Computed values

When LiCrAl6 [P4/mmm] is calculated with r2SCAN, the unscreened plasma energy of free electrons is 3.79 eV, the least unscreened plasma energy over polarisations is 3.64 eV, the lowest plasmon is 15.91 eV, the plasmonic quality −ε1/ε2 at 633 nm is 0.08, the sunlight absorbed by an opaque piece is 34 % and the daylight through a 10 nm film is 10 %.
We ran r²SCAN+rVV10 on La₄IrSe₂S [P2/m] and found that its unscreened plasma energy of free electrons is 2.55 eV, its least unscreened plasma energy over polarisations is 2.03 eV, its lowest plasmon is 11.67 eV, its sunlight absorbed by an opaque piece is 64 %, its daylight through a 10 nm film is 64 % and its width of hyperbolic range is 0.00 eV.